First-principles data

Task: estimate the r2SCAN result for Rh₂SnTh [I4/mmm] (NSP calculation).
Answer: mass density 11.59 g/cm3, cohesive energy E_c 5.73 eV/atom and density of states at the Fermi energy 0.708 per eV per atom

Q: What does r2SCAN give for Rb4CoS4 [P-421c]?
A: The mass density is 3.00 g/cm3, the energy above the lowest-energy combination of other phases is 113 meV/atom and the cohesive energy E_c is 3.12 eV/atom.

Q: What does PBE give for phospham (PN₂H) [C2]?
A: The mass density is 1.72 g/cm3 and the cohesive energy E_c is 4.39 eV/atom.

Experiment gives Pd2Sb (naldrettite, Cmc21) a density of 10.694 g/cm³ (calculated from X-ray cell).
Task: estimate the r2SCAN result for Pd2Sb [P-62m].
Answer: mass density 10.68 g/cm3, energy above the lowest-energy combination of other phases 39 meV/atom, cohesive energy E_c 3.99 eV/atom and density of states at the Fermi energy 0.57 per eV per atom